Lu₅Pd₂Sb (#140) by r²SCAN -> modulus of rigidity 29.9 GPa, Young's modulus 79.7 GPa, lateral contraction ratio ν 0.33, mass per unit volume 10.6 g/cm3, bulk modulus under hydrostatic loading 78.3 GPa, universal anisotropy index (5G_V/GR + KV/KR − 6) 1.2
BaAg₂GeSe₂S₂ (#5) by r²SCAN+rVV10 -> modulus of rigidity 17.6 GPa, Young's modulus 46.7 GPa, lateral contraction ratio ν 0.32, mass per unit volume 5.42 g/cm3, bulk modulus under hydrostatic loading 40.8 GPa, universal anisotropy index (5G_V/GR + KV/KR − 6) 0.62